crystal & symmetry & theory & remark & energy of mixing from Li3BiO4 and Na3BiO4 in the I4/mmm structure [meV/atom] \\
\hline
Na5LiBi2O8 & Cmmm & DFT-LDA & doubtful: it includes the strain energy of another functional's geometry & 10.02 \\